DFT results

Compound & System & Method & Remark & Closest approach of the molecule's Cl to any surface Hf atom [Å] & Closest approach of the molecule's Zr to any surface O atom [Å] & z-position of the precursor Zr relative to the top heavy atom of the undisturbed layer [Å] & sum of the Bader net atomic charges over the adsorbed molecule [e] \\
\hline
amorphous HfO2 with 6.7 OH per nm² & ZrCl4 adsorbed on a full inhibitor layer of (dimethylamino)trimethylsilane (bound by SiMe3(NMe2) + H* → SiC3H9* + C2H7N; 2.5 per nm²), 1.19 nm² cell & r2SCAN+rVV10 & one patch of a glass that a learned potential made & 2.88 & 2.16 & -3.2 & -0.12 \\